Computed values

Formula  Theory  Remark  EWF [eV]
Sr<sub>3</sub>Ba electrode on a-HfSiO<sub>4</sub>  r²SCAN  a learned potential made the glass; this method failed a lab check: effective work function on HfO₂  3.593